First-principles data

ordered AlTe0.5Se0.5 (P3m1) / r2SCAN+D3(BJ) / a 3.915 angstrom / lattice parameter c 16.84 angstrom